Computed values

Within r²SCAN shifted to the HSE06 gap, monoclinic SrCCl (space group C2/m) is found to have an onset of direct absorption at 1 per μm of 5.55 eV, a computed onset above band gap of 0.46 eV, an onset of direct absorption at 10 per μm of 5.87 eV, a direct absorption at 589 nm of 0.00 per μm and an efficiency of an ideal solar cell 0.5 μm thick by direct absorption of 0.0 %.

Within r²SCAN, tetragonal Rh2Fe3 (space group I4/mmm) is found to have a colour CIELAB (L*) of 80, a colour CIELAB (a*) of 0.00, a colour CIELAB (b*) of -2 and a colour CIELAB (C*) of 2.

Within r²SCAN, tetragonal AlGa2Ta (space group I4/mmm) is found to have a plasma frequency of 2.10 eV, a rms Fermi velocity of 4.14 ×10⁵ m/s, a resistivity times mean free path of 50.7 ×10⁻¹⁶ Ω m², a lowest plasma frequency of 1.73 eV, a highest plasma frequency of 2.68 eV and a resistivity times mean free path along best axis of 31.4 ×10⁻¹⁶ Ω m².

La12SnSi6 (space group Im-3) was studied in r²SCAN, where its magnetic moment equals 0.00 μB per atom.

Within r²SCAN+SOC, monoclinic CH4N6 (space group P2_1/c) is found to have a r2SCAN gap with the coupling of 4.28 eV.

Within r²SCAN, cubic Hg4RaF12 (space group Im-3m) is found to have a states at the Fermi level per eV per atom of its element (Ra 6d) of 0.006, a states at the Fermi level per eV per atom of its element (Hg 5d) of 0.44 and a states at the Fermi level per eV per atom of its element (F 2p) of 0.25.

tetragonal PbAu2Ca2 (space group P4/mbm) was studied in r²SCAN, where its shear modulus equals 22.5 GPa, its Young's modulus equals 59.3 GPa, its Poisson ratio equals 0.32, its density equals 9.09 g/cm³, its hydrostatic bulk modulus equals 54.2 GPa and its universal anisotropy index equals 0.46.

Within r²SCAN, monoclinic Fe2Y3Si4 (space group C2/m) is found to have a nearest neighbours (Fe–Si) of 2.31 Å and a nearest neighbours (Y–Si) of 2.92 Å.